Zr3Sr2O8(110) surface (C2/m, no. 12), film 16.9 angstroms in thickness by r²SCAN+D3(BJ) => ionisation energy 5.8 eV
TiNb3CN3 (R3m), (11-20) surface, 6.2 Å film by SevenNet-0 (machine-learned potential) => surface energy per unit area 1.9 J/m2
Co6Ru3InMg2C3 (C2/m, no. 12) by r²SCAN (remark: doubtful: it includes the strain energy of another functional's geometry) => enthalpy of formation 0.0 eV per atom
VCa3N3(001) surface (Cmcm, no. 63), film 5.0 angstroms in thickness by HISS (remark: doubtful: it includes the strain energy of another functional's geometry) => surface energy per unit area 0.9 J/m2
LaSeO (Cmce, no. 64) by SevenNet-l3i5 (machine-learned potential) => Voigt–Reuss–Hill shear modulus 32.06 GPa, isotropic Young's modulus in the Voigt–Reuss–Hill (VRH) scheme 83.97 GPa, frequency of the highest optical mode at Γ in the computed cell 450.4 1/cm, Poisson's ratio (Voigt–Reuss–Hill average) 0.309, polycrystalline longitudinal sound velocity 4.348 km s⁻¹, S-wave velocity of the polycrystalline material 2.284 km s⁻¹
ZnCu3Ni4 (I4/mmm, no. 139) by PET-OMat-S (machine-learned potential) => wavenumber of the lowest-lying optical phonon at the Brillouin zone centre (negative if imaginary) 104.4 1/cm
CuAuNi2(100) surface (I-4m2, no. 119), film 5.5 angstroms in thickness by GGA-PBEsol (remark: doubtful) => spin polarization P close to the Fermi level -64.83 %
Ta2WVS8 (Pmm2) by rVV10 => average DOS within approximately ±0.4 eV of the Fermi level 0.425 states/eV per atom, spin polarization P close to the Fermi level -13.23 %, largest local spin magnetic moment μ_spin 1.096 Bohr magnetons
AlCu6Mg (P-6m2, no. 187), substitutional mercury on the aluminum site, 1 in every 6 substituted by PET-MAD-S 1.6 (machine-learned potential) => substitutional energy 1.4 eV
AlCdCuTe3(010) surface (Cm, no. 8), film 6.5 angstroms in thickness by GGA-PBEsol => EA 4.4 eV
V4AgTe8 (I-4m2), neutral Te vacancy (4-fold site), 26-atom cell by r²SCAN => mean radial shift ⟨Δr⟩ of the defect's first neighbours (negative if inward) 0.174 Å, maximum host-atom displacement 0.196 Å
Ti2GeO6 (P4_2/mnm, no. 136) by LDA+U => conduction-band effective mass 1.11 m0
WScN3(010) surface (P2_1/m, no. 11), film 3.5 angstroms in thickness by HSE => EA 2.5 eV
TiHf2S2Se4, freestanding sheet by MS-B86bl => EA 5.1 eV
NiBiTe (P3m1), P substituting for Bi, 1 in 9 by BLYP (remark: doubtful: it includes the strain energy of another functional's geometry) => substitutional energy 0.1 eV
3R-NbSe2 by r²SCAN+D3(BJ) => length of lattice vector a 3.456 Å, length of lattice vector c 19.12 Å, mass density 6.320 g/cm³, mean nearest-neighbour distance 2.596 Å, average distance d_avg from Nb to the 6 nearest atoms 2.597 Å [experiment: a = 3.45 Å (3R); NbSe2 (P63/mmc): density = 6.28 g/cm³]